Calculated properties

r²SCAN predicts that hexagonal GeIn₃La₃Rh₂ [P6̄2m, no. 189] has a ratio of absorption cross-section to particle volume for a small sphere suspended in water at wavelengths of 400 to 700 nm of 13 μm²/μm³ and a ratio of absorption cross-section to particle volume for a small sphere suspended in water at wavelengths of 700 to 1350 nm of 4.7 μm²/μm³.